Computed values

| compound | space group | theory | result |
|---|---|---|---|
| CaAu2Se2 | P-3m1 | LDA | C44 1.95 GPa; VRH Poisson's ratio 0.423 |
| YPt₅Te | P4/mmm, #123 | HISS | calculated Eg 0.00 eV |